Calculated properties

crystal	space group	functional	result
HfTcSn	I4/mmm	r²SCAN	5p orbital population per Sn atom (occupied states) 3.0; centre of gravity of the occupied Sn 5p states with respect to the Fermi energy -2.97 eV
Rb2PbNp2Se6	C2/m	r2SCAN+rVV10	4p orbital population per Rb atom (occupied states) 6.0; centre of gravity of the occupied Rb 4p states with respect to the top of the valence band -10.67 eV; 6s orbital population per Pb atom (occupied states) 2.0; centre of gravity of the occupied Pb 6s states with respect to the top of the valence band -6.58 eV; 6p orbital population per Pb atom (occupied states) 1.6; 6d orbital population per Np atom (occupied states) 2.3
Ga3ZnZr3	C2/m	r²SCAN	4d orbital population per Zr atom (occupied states) 3.1; centre of gravity of the occupied Zr 4d states with respect to the Fermi energy -1.61 eV; 3d orbital population per Zn atom (occupied states) 9.9; centre of gravity of the occupied Zn 3d states with respect to the Fermi energy -7.56 eV; 4s orbital population per Ga atom (occupied states) 1.1; centre of gravity of the occupied Ga 4s states with respect to the Fermi energy -6.76 eV
TaRu3Ca2Ba6O18	P3m1	r²SCAN	5p orbital population per Ba atom (occupied states) 5.9; centre of gravity of the occupied Ba 5p states with respect to the top of the valence band -11.67 eV; 4d orbital population per Ru atom (occupied states) 5.6; centre of gravity of the occupied Ru 4d states with respect to the top of the valence band -4.31 eV; 5d orbital population per Ta atom (occupied states) 2.4; centre of gravity of the occupied Ta 5d states with respect to the top of the valence band -4.12 eV
UY2Li3Se6	C2/m	r²SCAN	4d orbital population per Y atom (occupied states) 1.8; 6d orbital population per U atom (occupied states) 2.0; 5f orbital population per U atom (occupied states) 3.2; centre of gravity of the occupied U 5f states with respect to the top of the valence band -0.20 eV; 4p orbital population per Se atom (occupied states) 4.8; centre of gravity of the occupied Se 4p states with respect to the top of the valence band -3.53 eV
TaNb	Fd-3m	r²SCAN	5d orbital population per Ta atom (occupied states) 4.0; centre of gravity of the occupied Ta 5d states with respect to the Fermi energy -1.64 eV; 4d orbital population per Nb atom (occupied states) 4.3; centre of gravity of the occupied Nb 4d states with respect to the Fermi energy -1.68 eV
Sc2IrAl3	R-3m	r²SCAN	3d orbital population per Sc atom (occupied states) 1.8; centre of gravity of the occupied Sc 3d states with respect to the Fermi energy -1.78 eV; 5d orbital population per Ir atom (occupied states) 8.2; centre of gravity of the occupied Ir 5d states with respect to the Fermi energy -3.07 eV; 3p orbital population per Al atom (occupied states) 2.5; centre of gravity of the occupied Al 3p states with respect to the Fermi energy -3.42 eV
VO(SO4)·6H2O	P-1	r2SCAN+U+rVV10	2p orbital population per O atom (occupied states) 4.9; centre of gravity of the occupied O 2p states with respect to the top of the valence band -4.36 eV